Simulation summary

| Crystal | Space group | Theory | Mean nearest-neighbour (NN) distance of gallium for a coordination number of 4 [Å] | Mean nearest-neighbour (NN) distance of scandium for a coordination number of 4 [Å] |
|---|---|---|---|---|
| Sc3GaN4 | #8 | GGA-PBEsol | 2.049 | 2.126 |